First-principles data

Q: What does r2SCAN with half a core hole give for an O atom (neighbours Zn at 2.00 Å (which has 4 O), Ga at 2.00 Å (5 O), In at 2.12 Å (6 O), Zn at 2.22 Å (4 O)) in amorphous InGaZnO4 cooled from the melt at 270 K/ps (defect-free, quenched sample 4, rearranged to a lower form, 1 eV broadening, energy scale calibrated to ZnO's measured peak) (remark: not checked against measurements; a learned potential made the glass)?
A: The peak cross-section of the O K-edge absorption (1st of 2 peaks) is 1.02 Mb and the peak cross-section of the O K-edge absorption (2nd of 2 peaks) is 1.16 Mb.